Calculated properties

crystal & system & theory & remark & thermodynamic threshold energy at 0 K [eV] \\
\hline
gas-phase ion-pair formation e⁻ + AsH2(hmds) → AsH2⁻ + hmds⁺ (rearranged) + e⁻ & hmds: bis(trimethylsilyl)amido & PBE0-D3(BJ)//ωB97X-D3(BJ) & not checked against measurements & 7.29 \\
the gas-phase dissociative electron attachment e⁻ + TaClBr4 → TaClBr3 + Br⁻ & - & CCSD(T)//ωB97X-D3(BJ) & not checked against measurements & -0.44 \\
gas-phase dissociative electron attachment e⁻ + Si(OMe)3(Me-amd) → Si(OMe)2(Me-amd)⁻ (rearranged) + OCH3 & Me-amd: N,N'-dimethylacetamidinato & B2GP-PLYP-D3(BJ)//ωB97X-D3(BJ) & not checked against measurements & 3.98 \\
the gas-phase ion-pair formation e⁻ + Hf(SiCl3)(NMe2)3 → Hf(NMe2)3⁺ + SiCl3⁻ + e⁻ & - & ωB97M-V//ωB97X-D3(BJ) & not checked against measurements & 5.87 \\
the gas-phase dissociative ionization e⁻ + Ni(allyl)(hfac) → Ni(allyl) + hfac⁺ (rearranged) + 2 e⁻ & hfac: hexafluoroacetylacetonato & ωB97M-V//ωB97X-D3(BJ) & not checked against measurements & 14.81 \\
the gas-phase dissociative ionization e⁻ + ZrCl3(OAc) → ZrCl2(OAc) + Cl⁺ + 2 e⁻ & - & CCSD(T)//ωB97X-D3(BJ) & not checked against measurements & 17.64 \\
gas-phase dissociative electron attachment e⁻ + Mg(SiMe3)2 → Mg(SiMe3)⁻ + SiMe3 & - & B2GP-PLYP-D3(BJ)//ωB97X-D3(BJ) & not checked against measurements & 1.39 \\
the gas-phase dissociative electron attachment e⁻ + CrCpF → CrCp⁻ + F & - & CCSD(T)//ωB97X-D3(BJ) & not checked against measurements & 4.87 \\
the gas-phase dissociative ionization e⁻ + PMe2(NEtMe) → PMe(NEtMe)⁺ + CH3 + 2 e⁻ & - & r²SCAN-D4//ωB97X-D3(BJ) & not checked against measurements & 8.85 \\
gas-phase dissociative ionization e⁻ + GeCl3(SMe) → GeCl3 + SMe⁺ (rearranged) + 2 e⁻ & - & B2GP-PLYP-D3(BJ)//ωB97X-D3(BJ) & not checked against measurements & 10.98 \\
gas-phase dissociative electron attachment e⁻ + PtF(acac) → Pt(acac) + F⁻ & acac: acetylacetonato & PBE0-D3(BJ)//ωB97X-D3(BJ) & not checked against measurements & 1.19 \\
gas-phase dissociative electron attachment e⁻ + ScCl2(OSiMe3) → ScCl2 + OSiMe3⁻ & - & PBE0-D3(BJ)//ωB97X-D3(BJ) & not checked against measurements & 3.02 \\